Within hybrid DFT (HSE06), substitutional silver (Ag_Si) in diamond cubic Si (charge -1, spin 1, about C3v symmetry, nucleus: Si with 4 Si at 2.36 Å, 7.69 Å from the atom with the most spin, mean of 6 alike) (remark: the ground state is unsure; the isotropic part lacks core polarization) is found to have a ²⁹Si principal hyperfine coupling constant (smallest in magnitude) of -3.44 MHz, a ²⁹Si A-tensor principal component of second-largest magnitude of -3.56 MHz and a silicon-29 hyperfine interaction along the principal axis of strongest coupling of -6.33 MHz.